| Compound | Symmetry | Case | Theory | Remark | Result |
|---|---|---|---|---|---|
| monoclinic HfWMo2N4 | P2/m | external pressure of 6 GPa | DFT (PBE) | - | a 4.963 Å; unit-cell edge length b 2.902 Å; lattice parameter c 5.754 Å; density ρ 12.23 g cm⁻³; mean nearest-neighbor separation 2.186 Å; minimum first-shell distance around N 2.169 Å |
| orthorhombic CoNi3Si8 | Cmmm | - | DFT (PBEsol) | - | longest Co–neighbour distance in the first coordination sphere 2.301 Å |
| monoclinic InGa2AlP4 | Pm | +2% uniaxial deformation along [001], cell otherwise fixed | HSE06@PBE | - | calculated bandgap 1.89 eV |
| monoclinic Ag2ZnC4N4S4 | C2/c | +1.5% uniaxial deformation along [100], cell otherwise fixed | DFT (PBEsol) | - | strain energy Es 0.391 meV atom⁻¹; axial stress under uniaxial loading (tensile positive) 0.580 GPa |
| hexagonal ordered AlSe0.5S0.5 | P-6m2 | - | HSE06@PBE | - | calculated direct band gap 3.110 eV |
| In2S2Te | I4/mmm | - | PBE+D3 | - | mean density of states in a window of roughly ±0.2 eV centred on EF 0.771 states/eV per atom |
| hexagonal ZrMoN2 | P-6m2 | +1% (0001) biaxial strain | DFT (PBE) | - | volume per atom 13.1 Å^3/atom |
| tetragonal Mn4SiP8 | I41/a | - | DFT (PBE) | - | maximum local spin moment 1.200 μB |
| ScSiGeNbO8 | I-4m2 | - | DFT (r2SCAN) | - | E_form -2.86 eV/atom |
| cubic Cu3GaN | Pm-3m | external pressure of 5 GPa | r2SCAN+SOC | - | mean density of states in a window of roughly ±0.2 eV centred on EF 0.355 states/eV per atom |
| trigonal GeSi11 | P3m1 | - | DFT-LDA | doubtful: it includes the strain energy of another functional's geometry | E_form 0.02 eV/atom |
| rhombohedral InAlPSb | R3m | +1% (0001) biaxial strain | CHGNet 0.3.0 (machine-learned potential) | doubtful: it relaxed to a cell whose proportions differ from the given one's by over 8% | strain energy Es 0.723 meV atom⁻¹; average of the two in-plane principal stresses (tension taken as positive) 0.514 GPa |